Calculated properties

* monoclinic CsYGeS4 [P2_1/m]: r2SCAN+rVV10 shifted to the HSE06 gap direct optical absorption onset E_onset at 1 μm⁻¹ 3.70 eV, calculated E_onset − E_g 0.52 eV, direct optical absorption onset E_onset at 10 μm⁻¹ 4.24 eV, α_dir(589 nm) 0.00 per μm, theoretical maximum power conversion efficiency of a 0.5 μm thick solar cell from direct absorption 0.7 %
* orthorhombic ZnScInO4 [Imma]: r2SCAN shifted to the HSE06 gap direct optical absorption onset E_onset at 1 μm⁻¹ 4.23 eV, calculated E_onset − E_g 0.17 eV, direct optical absorption onset E_onset at 10 μm⁻¹ 5.09 eV, α_dir(589 nm) 0.00 per μm, theoretical maximum power conversion efficiency of a 0.5 μm thick solar cell from direct absorption 0.0 %
* rhombohedral Rb4Tb3BiS8 [R-3m]: r2SCAN+rVV10 shifted to the HSE06 gap (remark: 4f levels left out) direct optical absorption onset E_onset at 1 μm⁻¹ 3.62 eV, calculated E_onset − E_g 0.50 eV, direct optical absorption onset E_onset at 10 μm⁻¹ 4.02 eV, α_dir(589 nm) 0.00 per μm, theoretical maximum power conversion efficiency of a 0.5 μm thick solar cell from direct absorption 0.7 %
* trigonal TlCaMoCl6 [P-31c]: r2SCAN+U+rVV10 shifted to the HSE06 gap direct optical absorption onset E_onset at 1 μm⁻¹ 3.77 eV, calculated E_onset − E_g 0.09 eV, direct optical absorption onset E_onset at 10 μm⁻¹ 3.94 eV, α_dir(589 nm) 0.00 per μm, theoretical maximum power conversion efficiency of a 0.5 μm thick solar cell from direct absorption 0.3 %
* monoclinic SbPO4 [P2_1/m]: r2SCAN+rVV10 shifted to the HSE06 gap direct optical absorption onset E_onset at 1 μm⁻¹ 5.83 eV, calculated E_onset − E_g 0.36 eV, direct optical absorption onset E_onset at 10 μm⁻¹ 5.94 eV, α_dir(589 nm) 0.00 per μm, theoretical maximum power conversion efficiency of a 0.5 μm thick solar cell from direct absorption 0.0 %
* monoclinic Na2CaPd2O6 [C2/m]: r2SCAN shifted to the HSE06 gap direct optical absorption onset E_onset at 1 μm⁻¹ 2.86 eV, calculated E_onset − E_g 0.24 eV, direct optical absorption onset E_onset at 10 μm⁻¹ 3.01 eV, α_dir(589 nm) 0.00 per μm, theoretical maximum power conversion efficiency of a 0.5 μm thick solar cell from direct absorption 5.7 %
* orthorhombic CsTlPdCl4 [Pmmm]: r2SCAN+rVV10 shifted to the HSE06 gap direct optical absorption onset E_onset at 1 μm⁻¹ 4.21 eV, calculated E_onset − E_g 1.43 eV, direct optical absorption onset E_onset at 10 μm⁻¹ 4.54 eV, α_dir(589 nm) 0.00 per μm, theoretical maximum power conversion efficiency of a 0.5 μm thick solar cell from direct absorption 0.6 %
* monoclinic C16H14K2N6O5 [C2]: r2SCAN+rVV10 shifted to the HSE06 gap direct optical absorption onset E_onset at 1 μm⁻¹ 4.35 eV, calculated E_onset − E_g 0.25 eV, direct optical absorption onset E_onset at 10 μm⁻¹ 4.35 eV, α_dir(589 nm) 0.00 per μm, theoretical maximum power conversion efficiency of a 0.5 μm thick solar cell from direct absorption 0.0 %
* orthorhombic C2H5ClZn [Pbca]: r2SCAN+rVV10 shifted to the HSE06 gap direct optical absorption onset E_onset at 1 μm⁻¹ 4.87 eV, calculated E_onset − E_g 0.09 eV, direct optical absorption onset E_onset at 10 μm⁻¹ 5.23 eV, α_dir(589 nm) 0.00 per μm, theoretical maximum power conversion efficiency of a 0.5 μm thick solar cell from direct absorption 0.0 %
* matlockite-type BaClF: r2SCAN shifted to the HSE06 gap direct optical absorption onset E_onset at 1 μm⁻¹ 7.56 eV, calculated E_onset − E_g 0.73 eV, direct optical absorption onset E_onset at 10 μm⁻¹ 8.16 eV, α_dir(589 nm) 0.00 per μm, theoretical maximum power conversion efficiency of a 0.5 μm thick solar cell from direct absorption 0.0 %
* triclinic Tl2Co(H2P2O7)2·2H2O [P-1]: r2SCAN+U shifted to the HSE06 gap direct optical absorption onset E_onset at 1 μm⁻¹ 6.02 eV, calculated E_onset − E_g 0.96 eV, direct optical absorption onset E_onset at 10 μm⁻¹ 6.74 eV, α_dir(589 nm) 0.00 per μm, theoretical maximum power conversion efficiency of a 0.5 μm thick solar cell from direct absorption 0.0 %
* trigonal CsLu(SeO4)2 [P-3]: r2SCAN shifted to the HSE06 gap direct optical absorption onset E_onset at 1 μm⁻¹ 6.75 eV, calculated E_onset − E_g 0.57 eV, direct optical absorption onset E_onset at 10 μm⁻¹ 6.92 eV, α_dir(589 nm) 0.00 per μm, theoretical maximum power conversion efficiency of a 0.5 μm thick solar cell from direct absorption 0.0 %
* C7H7N3O3 [Pmn21]: r2SCAN+rVV10 shifted to the HSE06 gap direct optical absorption onset E_onset at 1 μm⁻¹ 3.43 eV, calculated E_onset − E_g 0.01 eV, direct optical absorption onset E_onset at 10 μm⁻¹ 4.77 eV, α_dir(589 nm) 0.00 per μm, theoretical maximum power conversion efficiency of a 0.5 μm thick solar cell from direct absorption 0.9 %
* monoclinic RbGeCl3 [P2_1/m]: r2SCAN+rVV10 shifted to the HSE06 gap direct optical absorption onset E_onset at 1 μm⁻¹ 4.64 eV, calculated E_onset − E_g 0.02 eV, direct optical absorption onset E_onset at 10 μm⁻¹ 4.82 eV, α_dir(589 nm) 0.00 per μm, theoretical maximum power conversion efficiency of a 0.5 μm thick solar cell from direct absorption 0.0 %
* monoclinic NaYSi2O6 [C2/c]: r2SCAN shifted to the HSE06 gap direct optical absorption onset E_onset at 1 μm⁻¹ 7.26 eV, calculated E_onset − E_g 0.51 eV, direct optical absorption onset E_onset at 10 μm⁻¹ 8.12 eV, α_dir(589 nm) 0.00 per μm, theoretical maximum power conversion efficiency of a 0.5 μm thick solar cell from direct absorption 0.0 %
* VBO4 [I-4]: r2SCAN shifted to the HSE06 gap direct optical absorption onset E_onset at 1 μm⁻¹ 4.50 eV, calculated E_onset − E_g 0.00 eV, direct optical absorption onset E_onset at 10 μm⁻¹ 4.63 eV, α_dir(589 nm) 0.00 per μm, theoretical maximum power conversion efficiency of a 0.5 μm thick solar cell from direct absorption 0.0 %
* TeO3 [C2/m]: r2SCAN+rVV10 shifted to the HSE06 gap direct optical absorption onset E_onset at 1 μm⁻¹ 4.18 eV, calculated E_onset − E_g 0.25 eV, direct optical absorption onset E_onset at 10 μm⁻¹ 5.03 eV, α_dir(589 nm) 0.00 per μm, theoretical maximum power conversion efficiency of a 0.5 μm thick solar cell from direct absorption 0.0 %
* orthorhombic LiTaO3 [Cmcm]: r2SCAN shifted to the HSE06 gap direct optical absorption onset E_onset at 1 μm⁻¹ 4.63 eV, calculated E_onset − E_g 0.47 eV, direct optical absorption onset E_onset at 10 μm⁻¹ 4.87 eV, α_dir(589 nm) 0.00 per μm, theoretical maximum power conversion efficiency of a 0.5 μm thick solar cell from direct absorption 0.0 %
* orthorhombic KVO(AsO4) [Pna2_1]: r2SCAN+U shifted to the HSE06 gap direct optical absorption onset E_onset at 1 μm⁻¹ 3.13 eV, calculated E_onset − E_g 0.20 eV, direct optical absorption onset E_onset at 10 μm⁻¹ 3.44 eV, α_dir(589 nm) 0.00 per μm, theoretical maximum power conversion efficiency of a 0.5 μm thick solar cell from direct absorption 3.5 %
* monoclinic C13H13BrN2O5 [P2_1]: r2SCAN+rVV10 shifted to the HSE06 gap direct optical absorption onset E_onset at 1 μm⁻¹ 3.39 eV, calculated E_onset − E_g 0.03 eV, direct optical absorption onset E_onset at 10 μm⁻¹ 4.82 eV, α_dir(589 nm) 0.00 per μm, theoretical maximum power conversion efficiency of a 0.5 μm thick solar cell from direct absorption 0.6 %
* SrAl3AmO7 [Cmm2]: r2SCAN shifted to the HSE06 gap direct optical absorption onset E_onset at 1 μm⁻¹ 3.70 eV, calculated E_onset − E_g 0.15 eV, direct optical absorption onset E_onset at 10 μm⁻¹ 5.72 eV, α_dir(589 nm) 0.00 per μm, theoretical maximum power conversion efficiency of a 0.5 μm thick solar cell from direct absorption 0.3 %
* orthorhombic LiRaYO3 [Cmcm]: r2SCAN shifted to the HSE06 gap direct optical absorption onset E_onset at 1 μm⁻¹ 5.00 eV, calculated E_onset − E_g 0.40 eV, direct optical absorption onset E_onset at 10 μm⁻¹ 6.16 eV, α_dir(589 nm) 0.00 per μm, theoretical maximum power conversion efficiency of a 0.5 μm thick solar cell from direct absorption 0.0 %
* alpha-PtO2 [P-3m1]: r2SCAN+rVV10 shifted to the HSE06 gap direct optical absorption onset E_onset at 1 μm⁻¹ 3.60 eV, calculated E_onset − E_g 0.63 eV, direct optical absorption onset E_onset at 10 μm⁻¹ 3.73 eV, α_dir(589 nm) 0.00 per μm, theoretical maximum power conversion efficiency of a 0.5 μm thick solar cell from direct absorption 0.7 %
* tetragonal Cs3MnCl5 [I4/mcm]: r2SCAN+U+rVV10 shifted to the HSE06 gap direct optical absorption onset E_onset at 1 μm⁻¹ 5.87 eV, calculated E_onset − E_g 0.07 eV, direct optical absorption onset E_onset at 10 μm⁻¹ 6.80 eV, α_dir(589 nm) 0.00 per μm, theoretical maximum power conversion efficiency of a 0.5 μm thick solar cell from direct absorption 0.0 %
* CDO-type zeolite SiO2 [Cmcm]: r2SCAN shifted to the HSE06 gap direct optical absorption onset E_onset at 1 μm⁻¹ 9.01 eV, calculated E_onset − E_g 1.69 eV, direct optical absorption onset E_onset at 10 μm⁻¹ 9.46 eV, α_dir(589 nm) 0.00 per μm, theoretical maximum power conversion efficiency of a 0.5 μm thick solar cell from direct absorption 0.0 %
* orthorhombic TiSi2O6 [Pbca]: r2SCAN shifted to the HSE06 gap direct optical absorption onset E_onset at 1 μm⁻¹ 5.26 eV, calculated E_onset − E_g 0.08 eV, direct optical absorption onset E_onset at 10 μm⁻¹ 5.36 eV, α_dir(589 nm) 0.00 per μm, theoretical maximum power conversion efficiency of a 0.5 μm thick solar cell from direct absorption 0.0 %
* rhombohedral K2BaHgCl6 [R3]: r2SCAN+rVV10 shifted to the HSE06 gap direct optical absorption onset E_onset at 1 μm⁻¹ 4.58 eV, calculated E_onset − E_g 0.23 eV, direct optical absorption onset E_onset at 10 μm⁻¹ 4.76 eV, α_dir(589 nm) 0.00 per μm, theoretical maximum power conversion efficiency of a 0.5 μm thick solar cell from direct absorption 0.0 %
* trigonal CsAgGa2Br8 [P-3]: r2SCAN+rVV10 shifted to the HSE06 gap direct optical absorption onset E_onset at 1 μm⁻¹ 4.34 eV, calculated E_onset − E_g 0.57 eV, direct optical absorption onset E_onset at 10 μm⁻¹ 4.67 eV, α_dir(589 nm) 0.00 per μm, theoretical maximum power conversion efficiency of a 0.5 μm thick solar cell from direct absorption 0.0 %
* In2Mo2O7(SeO3)2·H2O [C2/c]: r2SCAN shifted to the HSE06 gap direct optical absorption onset E_onset at 1 μm⁻¹ 4.53 eV, calculated E_onset − E_g 0.04 eV, direct optical absorption onset E_onset at 10 μm⁻¹ 5.11 eV, α_dir(589 nm) 0.00 per μm, theoretical maximum power conversion efficiency of a 0.5 μm thick solar cell from direct absorption 0.0 %
* orthorhombic Sr2FeScO5 [Cmc2_1]: r2SCAN+U shifted to the HSE06 gap direct optical absorption onset E_onset at 1 μm⁻¹ 4.36 eV, calculated E_onset − E_g 0.16 eV, direct optical absorption onset E_onset at 10 μm⁻¹ 4.70 eV, α_dir(589 nm) 0.00 per μm, theoretical maximum power conversion efficiency of a 0.5 μm thick solar cell from direct absorption 0.0 %
* rhombohedral NaGeBr3 [R3c]: r2SCAN+rVV10 shifted to the HSE06 gap direct optical absorption onset E_onset at 1 μm⁻¹ 2.86 eV, calculated E_onset − E_g 0.11 eV, direct optical absorption onset E_onset at 10 μm⁻¹ 3.40 eV, α_dir(589 nm) 0.00 per μm, theoretical maximum power conversion efficiency of a 0.5 μm thick solar cell from direct absorption 5.9 %
* Eu(HF2)2 [Fddd]: r2SCAN shifted to the HSE06 gap direct optical absorption onset E_onset at 1 μm⁻¹ 4.83 eV, calculated E_onset − E_g 1.66 eV, direct optical absorption onset E_onset at 10 μm⁻¹ 4.91 eV, α_dir(589 nm) 0.00 per μm, theoretical maximum power conversion efficiency of a 0.5 μm thick solar cell from direct absorption 0.1 %